* aqueous [TeO(C3H3O4)2(OH)3]⁻, octahedral, singlet, ligand bound by 2 carboxyl O, protonated at carboxyl O ×2; ligand, in any protonation state: malonate: B3LYP-D4/C-PCM with no outer waters smallest bond length r(Te–O) to a ligand carboxyl group 2.130 Å, greatest interatomic distance between tellurium and a carboxyl oxygen bonded to it 2.150 Å, Te–O distance (terminal oxo) 1.834 Å, shortest bond distance r(Te–OH) 1.957 Å, longest Te–OH bond 1.978 Å